Computed values

r²SCAN+rVV10 shifted to the HSE06 gap predicts that triclinic C<sub>28</sub>H<sub>34</sub>N<sub>4</sub> in P-1 has an onset of direct absorption at 1 per μm of 3.53 eV, a calculated onset above band gap of 0.02 eV, an onset of direct absorption at 10 per μm of 4.47 eV, a direct absorption at 589 nm of 0.00 per μm and an efficiency of an ideal solar cell 0.5 μm thick by direct absorption of 1.1 %.